{"compound": "CoFe", "space_group": "P6̄m2, #187", "system": "+2.25% shear strain between [0001] and [11-20]", "method": "PBEsol", "remark": "not the ground state", "net spin moment [μB per atom]": 2.03, "experiment": "unstrained CoFe (phase not stated): saturation moment per atom 2.4 μB (293 K)"}
{"compound": "Ag₂CoSn", "space_group": "F4̄3m, #216", "method": "PBEsol", "net spin moment [μB per atom]": 0.22}